Computed values

We ran DFT (r2SCAN) on Lu15ScO24 (C2) and found that its electron density-of-states effective mass is 0.46 m_e, its effective density of states at the conduction band edge at 300 K is 7.7e+18 cm^-3, its energy offset of the second conduction band from the first is 0.63 eV, its effective mass (holes) is 3.8 m_e, its mh* (DOS) is 5.0 m_e and its effective density of states in the valence band at 300 K is 2.8e+20 cm^-3. When TlLi2PS4 (I-42m) is calculated with DFT (r2SCAN), the electron density-of-states effective mass is 0.85 m_e, the effective density of states at the conduction band edge at 300 K is 2e+19 cm^-3, the energy offset of the second conduction band from the first is 0.91 eV, the effective mass (holes) is 0.60 m_e, the mh* (DOS) is 3.4 m_e and the effective density of states in the valence band at 300 K is 1.6e+20 cm^-3.